Simulation summary

ordered GeSe0.75S0.25 (P-1), W_i defect, alloy with ordered site occupancies | DD-RSH-CAM | shortest W–S bond length, q = -3 2.36 Å
B1 PbS, W_Pb defect | HSE06 | shortest W–S bond length, q = +4 2.38 Å | off-centre displacement of the W atom at charge +4 0.01 Å | shortest W–S bond length, q = +3 2.44 Å | off-centre displacement of the W atom at charge +3 0.00 Å | shortest W–S bond length, q = +2 2.48 Å | off-centre displacement of the W atom at charge +2 0.04 Å